DFT results

formula & symmetry & system & method & remark & result & expt. \\
\hline
Hf8Ni4N & Imma & (011) slab, spin polarization neglected & r2SCAN & - & surface energy 2.17 J/m² & - \\
MnRhZn6 & P4/mmm & - & r2SCAN & - & energy of formation -0.24 eV per atom & - \\
Sc4TaN5 & Immm & - & the bands' velocities (r2SCAN, with PBEsol's spin-orbit correction) & - & plasma energy in r2SCAN, with any correction for spin-orbit coupling 4.48 eV & - \\
Mn3Ru & Fm-3m & - & r2SCAN & - & theoretical band gap 0.00 eV & - \\
SrTiN2 & P4/nmm & - & r2SCAN & - & electronic permittivity 7.26; lowest optical vibration at Γ 113 cm⁻¹; highest vibration at Γ, with the longitudinal shift 848 cm⁻¹; mean frequency of the polar vibrations 191 cm⁻¹ & - \\
SrAs2O6 & P-31m & - & r2SCAN+rVV10 & - & bulk modulus 130 GPa & - \\
Mg4GeSi & R-3m & temperature: 300, bands: hse06, carriers: electrons, doping: 19 & AMSET (r2SCAN's bands fitted to HSE06's, with spin-orbit coupling) & - & mobility of electrons at 300 K by AMSET 411 cm²/(V s); mobility of electrons at 300 K by AMSET along the second-best axis 410 cm²/(V s); share of polar phonons in the pure crystal's scattering of electrons at 300 K 94 %; rate at which polar phonons scatter electrons in the pure crystal at 300 K 15.4 per ps; mobility with 10¹⁹ electrons per cm³ at 300 K by AMSET 347 cm²/(V s); conductivity with 10¹⁹ electrons per cm³ at 300 K by AMSET 556 S/cm & - \\
AgSnTe2 & P4/mmm & (111) slab & r2SCAN+rVV10 & perhaps lowered by a distortion & surface energy 0.44 J/m² & - \\
KSn4Te5 & C2/m & (101) slab & r2SCAN+rVV10 & - & surface energy 0.27 J/m² & - \\
Ti5Si3 & P63/mcm & (10-11) surface & r2SCAN & - & work function 3.55 eV & Ti5Si3 (P63/mcm): work function = 3.71 eV \\
Cu2Ti3O8 & C2/m & - & Boltzmann equation in r2SCAN+U & - & share of the lattice thermal conductivity that is tunnelling between modes at 300 K by the Boltzmann equation in r2SCAN+U 18.47 %; mean width of the phonons, as a share of their frequency, at 300 K by the Boltzmann equation in r2SCAN+U 5.35 % & - \\
Tl3VSe4 & I-43m & - & strained cells' stresses (r2SCAN+rVV10) & - & longitudinal modulus, as AMSET was given it 40 GPa & - \\
HfTi2N3 & P-3m1 & - & r2SCAN & - & shear modulus 185 GPa; Young's modulus 455 GPa & - \\
Sr3Ag2 & R-3 & - & r2SCAN+rVV10 & - & net moment 0.00 μB per atom & - \\
HfZrIr2 & Pm & no spin & r2SCAN & - & density 15.19 g/cm³; cohesive energy 7.55 eV/atom; states at Fermi level 0.472 per eV per atom & - \\
pyrochlore Lu2Sn2O7 & - & - & r2SCAN, from the elastic constants & - & longitudinal sound speed of a polycrystal 6.25 km/s; shear sound speed of a polycrystal 3.51 km/s; Debye temperature from the elastic constants 502 K & - \\
cubic BaSnO3 & - & - & DD-r2SCANH with spin-orbit coupling & - & theoretical band gap 3.71 eV & band gap = 3.1 eV (perovskite) \\
Y3MgIn2 & P-3m1 & - & r2SCAN, for the best-conducting or the mean polarisation & above a zero of ε1 at 0.51 eV that is too damped to count & energy of the lowest plasmon for the best-conducting or the mean polarisation 12.35 eV & - \\
AuCrSe2 & R3m & - & r2SCAN & - & theoretical band gap 0.56 eV & - \\
ABW-type RbAlSiO4 & - & - & r2SCAN & - & bulk modulus 49 GPa & - \\
ZrCrAs2 & P63mc & - & r2SCAN & - & net moment 0.00 μB per atom & - \\
SrCo2In9 & P6/mmm & (21-31) slab, spin polarization neglected & r2SCAN & - & surface energy 0.78 J/m² & - \\
Ca3PbSe4 & Pmmm & - & r2SCAN+rVV10 & - & bulk modulus 54 GPa & - \\
AlMoO3 & C2/c & (110) slab & r2SCAN+U & - & ionization potential 5.09 eV & - \\